{"formula": "amorphous SiO₂ film surface with an areal OH density of 4.1/nm²", "case": "bis(ethylcyclopentadienyl)ruthenium adsorbed on a full inhibitor layer of 2,2,6,6-tetramethyl-3,5-heptanedione (enol) (bound by Hthd + OH* → C11H19O2* + H2O; 1.4 per nm²), 1.45 nm² cell", "xc": "HSE06-D3(BJ)//r2SCAN+rVV10", "remark": "not checked against measurements; one patch of a glass that a learned potential made; the reference layer relaxed to a lower form; the slab has a lower form", "energy of molecular adsorption, with negative values meaning bound [eV]": -0.90}
{"formula": "amorphous Si3N4 with 4.3 NH2 and 4.3 NH per nm²", "case": "HfCl4 adsorbed on a full inhibitor layer of acetic acid (bound by AcOH + NH2* → C2H3O2* + NH3; 4.3 per nm²), less one molecule per cell,, 1.16 nm² cell", "xc": "HSE06-D3(BJ)//r2SCAN+rVV10", "remark": "not checked against measurements; one patch of a glass that a learned potential made; the slab has a lower form", "energy of molecular adsorption, with negative values meaning bound [eV]": -2.22}